Simulation summary

SnCoNb half-Heusler by r2SCAN -> heat of formation -0.3 eV per atom